transition-state theory on r2SCAN+rVV10 gives pentakis(dimethylamido)tantalum adsorbed on bare Ru(0001) (1.01 nm² cell, gas at 10 Pa) a log10(equilibrium coverage) of the molecularly adsorbed species at 250 °C, as a fraction of sites and with reactions neglected of 0.0.